Calculations on HfSi2GeO8 in Pm with PBEsol yield a transverse speed of sound in a polycrystal of 2.747 km/s and an elastic Debye temperature of 371.3 K. Calculations on NaCl-type MgSe with PBEsol yield a transverse speed of sound in a polycrystal of 3.245 km/s and an elastic Debye temperature of 392.5 K. Calculations on orthorhombic ZrGeO$_4$ in Cmmm with PBE yield a transverse speed of sound in a polycrystal of 4.313 km/s and an elastic Debye temperature of 634.4 K. Calculations on AgAuS in Cmcm with optB88-vdW (remark: doubtful: it relaxed to a cell whose proportions differ from the given one's by over 8%) yield a transverse speed of sound in a polycrystal of 1.051 km/s and an elastic Debye temperature of 131.0 K.